1. gas-phase dissociation GeHMeCl⁺ → GeHMe⁺ + Cl: ωB97M-V//ωB97X-D3(BJ) (remark: not checked against measurements) E_diss at 0 K 4.04 eV
2. gas-phase dissociation TaCl5(SMe2)⁺ (in loosely held pieces) → TaCl4(SMe2) + Cl⁺: ωB97M-V//ωB97X-D3(BJ) (remark: not checked against measurements; DFT may falsely share the charge between the ion's pieces) E_diss at 0 K 7.54 eV
3. the gas-phase dissociation SnCl3(OEt)⁻ → SnCl3 + OEt⁻: ωB97M-V//ωB97X-D3(BJ) (remark: not checked against measurements) E_diss at 0 K 3.69 eV
4. the gas-phase dissociation SiClBr2⁺ → SiBr2 + Cl⁺: ωB97M-V//ωB97X-D3(BJ) (remark: not checked against measurements) E_diss at 0 K 8.14 eV
5. gas-phase dissociation HfEtCl3⁻ → HfCl3⁻ + C2H5: ωB97M-V//ωB97X-D3(BJ) (remark: not checked against measurements) E_diss at 0 K 2.63 eV
6. the gas-phase dissociation LaEtCl2⁺ → LaEtCl + Cl⁺: ωB97M-V//ωB97X-D3(BJ) (remark: not checked against measurements) E_diss at 0 K 10.85 eV
7. gas-phase dissociation In(NHMe)⁺ → In + NHMe⁺ (rearranged): ωB97M-V//ωB97X-D3(BJ) (remark: not checked against measurements) E_diss at 0 K 1.36 eV
8. the gas-phase dissociation BMe(NH2)2⁺ → BMe(NH2)⁺ + NH2: ωB97M-V//ωB97X-D3(BJ) (remark: not checked against measurements) E_diss at 0 K 2.34 eV